First-principles data

r²SCAN+U gives trigonal HgCdNiF6 [#163] an average Bader volume of Hg of 18.4 Å3, an average Bader volume of Cd of 14.7 Å3, an average Bader volume of Ni of 8.7 Å3 and an average Bader volume of F of 13.7 Å3.
r2SCAN gives monoclinic Ag5GeO4 [#14] an average Bader volume of Ag of 17.6 Å3, an average Bader volume of Ge of 7.6 Å3 and an average Bader volume of O of 12.5 Å3.
r²SCAN+U gives rhombohedral MnSc6O12 [#148] a minimum Mn–O interatomic distance of 1.91 Å and a minimum Sc–O interatomic distance of 2.08 Å.
r2SCAN gives K2Re3S6 [C2/c] a K 3p PDOS per atom integrated over occupied states of 6.0, a centroid of the occupied K 3p PDOS (E_VBM = 0) of -13.94 eV, a Re 5d PDOS per atom integrated over occupied states of 5.5, a centroid of the occupied Re 5d PDOS (E_VBM = 0) of -3.40 eV, a S 3p PDOS per atom integrated over occupied states of 4.6 and a centroid of the occupied S 3p PDOS (E_VBM = 0) of -3.27 eV.
r2SCAN predicts that YbCo2Si2 [I4/mmm] has an Yb 5d contribution to N(E_F) in states per eV per Yb atom of 0.34, an Yb 4f contribution to N(E_F) in states per eV per Yb atom of 2.36, a Co 3d contribution to N(E_F) in states per eV per Co atom of 0.42 and a Si 3p contribution to N(E_F) in states per eV per Si atom of 0.15.
r2SCAN gives hexagonal Ni6GaSn [#187] a minimum Ni–Ni interatomic distance of 2.45 Å, a minimum Ni–Ga interatomic distance of 2.55 Å and a minimum Ni–Sn interatomic distance of 2.58 Å.
r2SCAN predicts that YV6Sn6 [P6/mmm] has an E_f of -0.26 eV atom⁻¹.
r2SCAN predicts that orthorhombic Rb3OsH7 [#42] has an electron effective mass m* of 0.91 m_e.